Simulation summary

WPO5 in No. 15, Sb_P, 1 in every 4 substituted
functional: PBEsol
density of states within about 0.4 eV of the Fermi level: 0.326 states/eV per atom

Cr2ZrBa3O9 in No. 164
functional: HSE06
density of states within about 0.4 eV of the Fermi level: 0.013 states/eV per atom
largest spin moment on one atom: 1.827 μB

CoUBa2S6 in No. 225
functional: AM05
density of states within about 0.4 eV of the Fermi level: 0.695 states/eV per atom
spin polarisation near the Fermi level: 43.31 %
largest spin moment on one atom: 0.563 μB

Zr4CN3 in No. 2, B_C, 1 in every 4 substituted
functional: r2SCAN+rVV10
density of states within about 0.4 eV of the Fermi level: 0.276 states/eV per atom

InGaCu2Co2Ti2 in No. 115
functional: r2SCAN
density of states within about 0.4 eV of the Fermi level: 0.771 states/eV per atom

Sn5Cu2AgAu4 in No. 156, Pt_Au (site 2 of 4), 1 in every 12 substituted
functional: r2SCAN+SOC
density of states within about 0.4 eV of the Fermi level: 0.368 states/eV per atom

BiSnAg2Te4 in No. 10, Ag_Sn^{0}, supercell size: 32 atoms
functional: r2SCAN
density of states within about 0.4 eV of the Fermi level: 0.352 states/eV per atom

TiSi2 in No. 153, Ni_Si, 1 in every 18 substituted
functional: PBEsol
density of states within about 0.4 eV of the Fermi level: 0.556 states/eV per atom

SrAg4Ge2 in P2/m, neutral O interstitial, 28-atom cell
functional: LDA
density of states within about 0.4 eV of the Fermi level: 0.341 states/eV per atom

La6In2NF in Fm-3m, Pb substituting for In, 1 in 8
functional: HSE06
density of states within about 0.4 eV of the Fermi level: 0.565 states/eV per atom

Zr3Zn2O in P4132
functional: HSE06
density of states within about 0.4 eV of the Fermi level: 0.636 states/eV per atom

Hf4NO in No. 2, V_Hf^{0} (next to 1 N and 2 O), supercell size: 36 atoms
functional: PBEsol
density of states within about 0.4 eV of the Fermi level: 0.535 states/eV per atom

HfTaSnS6 in P3m1
functional: optB88-vdW
density of states within about 0.4 eV of the Fermi level: 0.239 states/eV per atom

AgTi2 in No. 139, Au_Ti, 1 in every 18 substituted
functional: PBEsol
density of states within about 0.4 eV of the Fermi level: 0.855 states/eV per atom

Ga5MoHf2 in No. 139, V_Ga^{0} (next to 8 Ga and 4 Hf), supercell size: 32 atoms
functional: PBEsol
density of states within about 0.4 eV of the Fermi level: 0.488 states/eV per atom

hexagonal TiB2, Pb_Ti, 12.5% Pb doping
functional: HSE06
density of states within about 0.4 eV of the Fermi level: 0.164 states/eV per atom

Pt3Ru4 in No. 139
functional: r2SCAN+D3(BJ)-ATM
density of states within about 0.4 eV of the Fermi level: 0.877 states/eV per atom

RhNiCuZn in F-43m
functional: HSE06
density of states within about 0.4 eV of the Fermi level: 0.615 states/eV per atom

Ir5FeSc2B2 in No. 127, C_B, 1 in every 8 substituted
functional: r2SCAN
density of states within about 0.4 eV of the Fermi level: 0.273 states/eV per atom
spin polarisation near the Fermi level: 0.79 %
net spin moment of the cell: 18.3 μB
largest spin moment on one atom: 3.413 μB

Ga2NiSc6 in No. 189
functional: r2SCAN
remark: doubtful
density of states within about 0.4 eV of the Fermi level: 0.793 states/eV per atom
spin polarisation near the Fermi level: 36.61 %

InZn4Ba2Ge3 in No. 115
functional: HSE03
density of states within about 0.4 eV of the Fermi level: 0.248 states/eV per atom

Fe3Co2Ni7 in Amm2, neutral Co vacancy, 24-atom cell
functional: HSE06
density of states within about 0.4 eV of the Fermi level: 0.245 states/eV per atom
spin polarisation near the Fermi level: -19.40 %
net spin moment of the cell: 35.28 μB
largest spin moment on one atom: 3.412 μB

Pd4Pt2Y2B in No. 139, H_i^{0}, supercell size: 36 atoms
functional: r2SCAN+rVV10
density of states within about 0.4 eV of the Fermi level: 0.357 states/eV per atom

Hf2Si in No. 140, W_Si, 1 in every 8 substituted
functional: SG4
density of states within about 0.4 eV of the Fermi level: 0.660 states/eV per atom

Ga3Rh4Sc in No. 47, C_i^{0}, supercell size: 32 atoms
functional: r2SCAN-L
density of states within about 0.4 eV of the Fermi level: 0.338 states/eV per atom

HfNb2TiO8 in Cmm2, Bi substituting for Ti, 1 in 4
functional: HSE06
density of states within about 0.4 eV of the Fermi level: 0.063 states/eV per atom
spin polarisation near the Fermi level: 97.88 %
net spin moment of the cell: 7 μB
largest spin moment on one atom: 0.809 μB

PdBaSi3 in No. 107, Sb_Si (5-fold site), 1 in every 15 substituted
functional: r2SCAN
density of states within about 0.4 eV of the Fermi level: 0.320 states/eV per atom

SnMoTi in No. 139, V_Sn^{0}, supercell size: 30 atoms
functional: r2SCAN
density of states within about 0.4 eV of the Fermi level: 0.759 states/eV per atom

PdRhYCa in No. 216, Au_Pd, 1 in every 8 substituted
functional: HSE06
density of states within about 0.4 eV of the Fermi level: 0.363 states/eV per atom

Al2ZnCuY in No. 107
functional: BLYP
remark: doubtful: the average over energy may be far from the value at the Fermi level itself, and can even change the other way
density of states within about 0.4 eV of the Fermi level: 0.390 states/eV per atom

Ir2TaTi in No. 123
functional: PBEsol
density of states within about 0.4 eV of the Fermi level: 0.642 states/eV per atom

AlTi3O in No. 63, V_Ti^{0} (15-fold site), supercell size: 30 atoms
functional: AM05
density of states within about 0.4 eV of the Fermi level: 0.647 states/eV per atom